Simulation summary

Formula	Case	Method	Remark	Result
tetragonal (P42/nmc) Hf0.5Zr0.5O2 with Ta on 12.5% of the cation sites and N on 6.25% of the anion sites	stress-free, one quasi-random Hf14Zr14Ta4O60N4 cell	r2SCAN+rVV10	this method missed its lab check; the tetragonal cell is distorted, and is tetragonal only on average; the atoms moved further after the cell was relaxed, which leaves some stress	mean static permittivity (at fixed strain) 46.7; lowest principal static permittivity (at fixed strain) 20.2; middle principal static permittivity (at fixed strain) 55.3; highest principal static permittivity (at fixed strain) 64.7
anatase TiO2 with 4 V for Ti and 1 Ti vacancy in 16 formula units	lowest arrangement found, stress-free, space group C2, the ideal anatase cell's axes a ≤ b, single domain at 0 K and fixed strain	LDA	the same calculation in r2SCAN+rVV10 missed its lab check; the cell is polar, so this may be a frozen ferroelectric's response	mean static permittivity 66.0; static permittivity along a 87.0; static permittivity along b 87.0; static permittivity along c 24.0
P42/nmc tetragonal HfO$_{2}$, Ag on 6.25% of cation sites, compensating O vacancies on 4.69% of O sites	stress-free, one quasi-random Hf30Ag2O61 cell	HSE06	the same calculation in r2SCAN+rVV10 missed its lab check; the tetragonal cell is distorted, and is tetragonal only on average	mean static permittivity (at fixed strain) 27.2; lowest principal static permittivity (at fixed strain) 22.4; middle principal static permittivity (at fixed strain) 25.1; highest principal static permittivity (at fixed strain) 34.0
monoclinic (P21/c) Hf0.5Zr0.5O2 with Ga on 3.12% of the cation sites and P on 3.12% of the cation sites	stress-free, one quasi-random Hf15Zr15GaPO64 cell	PBEsol	-	mean static permittivity (at fixed strain) 19.3; lowest principal static permittivity (at fixed strain) 16.3; middle principal static permittivity (at fixed strain) 19.7; highest principal static permittivity (at fixed strain) 21.8
tetragonal polymorph of Hf$_{0.5}$Zr$_{0.5}$O$_{2}$ (P42/nmc) with 6.25% of its cation sites taken by La and 3.12% by W	stress-free, one quasi-random Zr15Hf14La2WO64 cell	LDA	the same calculation in r2SCAN+rVV10 missed its lab check	mean static permittivity (at fixed strain) 39.6; lowest principal static permittivity (at fixed strain) 23.2; middle principal static permittivity (at fixed strain) 45.4; highest principal static permittivity (at fixed strain) 50.2
Ti-site co-substituted BaTiO$_{3}$ perovskite (1 Ga + 1 Ta, 8-f.u. cell)	lowest arrangement found, stress-free, space group Cm, pseudocubic axes a ≤ b ≤ c, single domain at 0 K and fixed strain	PBEsol	the same calculation in r2SCAN+rVV10 missed its lab check; the cell is polar, so this may be a frozen ferroelectric's response	mean static permittivity 61.6; static permittivity along a 72.8; static permittivity along b 72.8; static permittivity along c 39.2
Sc,H-codoped monoclinic Hf$_{0.5}$Zr$_{0.5}$O$_{2}$ (P21/c) with Sc on 6.25% of cation sites and H on 3.12% of anion sites	stress-free, one quasi-random Hf15Zr15Sc2O62H2 cell	r2SCAN+rVV10	-	mean static permittivity (at fixed strain) 18.0; lowest principal static permittivity (at fixed strain) 15.0; middle principal static permittivity (at fixed strain) 18.8; highest principal static permittivity (at fixed strain) 20.0
tetragonal (P42/nmc) Hf$_{0.5}$Zr$_{0.5}$O$_{2}$ co-doped with Al on 6.25% and Ti on 3.12% of the cation sites, with compensating vacancies on 1.56% of the O sites	stress-free, one quasi-random Zr15Hf14Al2TiO63 cell	r2SCAN	the same calculation in r2SCAN+rVV10 missed its lab check; the tetragonal cell is distorted, and is tetragonal only on average	mean static permittivity (at fixed strain) 31.6; lowest principal static permittivity (at fixed strain) 19.8; middle principal static permittivity (at fixed strain) 34.8; highest principal static permittivity (at fixed strain) 40.3
rocksalt MgO with 1 Ga_Mg and 1 Li_Mg per 16 f.u.	lowest arrangement found, stress-free, space group I4/mmm, pseudocubic axes a ≤ b ≤ c, single domain at 0 K and fixed strain	PBEsol	the same calculation in r2SCAN+rVV10 missed its lab check; r2SCAN+rVV10 misses the rise in permittivity seen in real (Be,Mg)O films	mean static permittivity 11.1; static permittivity along a 11.2; static permittivity along b 11.2; static permittivity along c 10.9
tetragonal polymorph of HfO$_{2}$ (P42/nmc) with 6.25% of its cation sites taken by Ba and 12.5% by Nb	stress-free, one quasi-random Hf26Nb4Ba2O64 cell	LDA	the same calculation in r2SCAN+rVV10 missed its lab check; the tetragonal cell is distorted, and is tetragonal only on average; the cell is held, and may deform if free	mean static permittivity (at fixed strain) 31.1; lowest principal static permittivity (at fixed strain) 19.4; middle principal static permittivity (at fixed strain) 32.4; highest principal static permittivity (at fixed strain) 41.4
vacancy-compensated Ho-doped Pca2₁ Hf$_{0.5}$Zr$_{0.5}$O$_{2}$, Ho on 18.8% of cation sites and vacancies on 4.69% of O sites	stress-free, one quasi-random Hf13Zr13Ho6O61 cell	r2SCAN+rVV10	the polar phase is strongly distorted; a more distorted form of the stress-free polar phase is lower	mean static permittivity (at fixed strain) 26.9; static permittivity along the long axis a (at fixed strain) 22.4; static permittivity along b (at fixed strain) 24.9; static permittivity along the polar axis c (at fixed strain) 33.3
monoclinic (P21/c) HfO2 with Mg on 3.12% of the cation sites, compensating vacancies on 1.56% of the O sites and uncompensated vacancies on 1.56% of the O sites	stress-free, one quasi-random Hf31MgO62 cell	PBEsol	not checked against measurements	mean static permittivity (at fixed strain) 18.0; mean optical permittivity 5.05; lowest principal static permittivity (at fixed strain) 15.0; middle principal static permittivity (at fixed strain) 18.7; highest principal static permittivity (at fixed strain) 20.4
P42/nmc tetragonal HfO$_{2}$, Li on 6.25% of cation sites, compensating O vacancies on 4.69% of O sites	stress-free, one quasi-random Hf30Li2O61 cell	r2SCAN+rVV10	this method missed its lab check; the tetragonal cell is distorted, and is tetragonal only on average	mean static permittivity (at fixed strain) 34.3; lowest principal static permittivity (at fixed strain) 23.0; middle principal static permittivity (at fixed strain) 24.5; highest principal static permittivity (at fixed strain) 55.5
tetragonal (P42/nmc) ZrO2 with Sc on 12.5% of the cation sites and compensating vacancies on 3.12% of the O sites	clamped to the polar phase's (111) plane at +2% biaxial strain, in its own lowest orientation, one quasi-random Zr28Sc4O62 cell	PBEsol	the same calculation in r2SCAN+rVV10 missed its lab check; the tetragonal cell is distorted, and is tetragonal only on average	mean static permittivity (at fixed strain) 46.1; static permittivity normal to the film (at fixed strain, with its fourfold axis at about 55° to the film's normal) 26.6; lowest principal static permittivity (at fixed strain) 22.9; middle principal static permittivity (at fixed strain) 32.3; highest principal static permittivity (at fixed strain) 83.2
polar Pca2₁ phase of Hf$_{0.5}$Zr$_{0.5}$O$_{2}$ with 6.25 cat.% Sr and 12.5 cat.% Ta	stress-free, one quasi-random Hf13Zr13Ta4Sr2O64 cell	PBEsol	-	mean static permittivity (at fixed strain) 27.6; static permittivity along the long axis a (at fixed strain) 22.7; static permittivity along b (at fixed strain) 31.6; static permittivity along the polar axis c (at fixed strain) 28.4
P21/c monoclinic Hf$_{0.5}$Zr$_{0.5}$O$_{2}$ in which N occupies 3.12% and F occupies 3.12% of the anion sites	stress-free, one quasi-random Hf16Zr16O60N2F2 cell	r2SCAN	-	mean static permittivity (at fixed strain) 18.5; lowest principal static permittivity (at fixed strain) 15.7; middle principal static permittivity (at fixed strain) 19.5; highest principal static permittivity (at fixed strain) 20.4